At the GGA-PBEsol level, monoclinic CoPd3Ni8 (space group C2/m, no. 12) shows an energy of mixing from CoNi2 and PdNi2 in the I4/mmm structure of 21.87 meV/atom, a Poisson's ratio (Hill average) of 0.312, a longitudinal speed of sound in a polycrystal of 5.836 km/s, a transverse speed of sound in a polycrystal of 3.051 km/s and an elastic Debye temperature of 449.5 K.